Computed values

Fe2Co3Ni3 (P-4m2) was studied in PET-OMat-S (machine-learned potential), where its Hill shear modulus equals 87.11 GPa, its E_Hill equals 224.2 GPa, its c11 equals 235.8 GPa, its c12 equals 135.6 GPa, its c13 equals 149.4 GPa and its c33 equals 237.7 GPa.
GaScN2 (P4/mmm) was studied in PW91, where its Hill shear modulus equals 137.1 GPa, its E_Hill equals 334.1 GPa, its c11 equals 412.6 GPa, its c12 equals 63.90 GPa, its c13 equals 126.0 GPa and its c33 equals 323.7 GPa.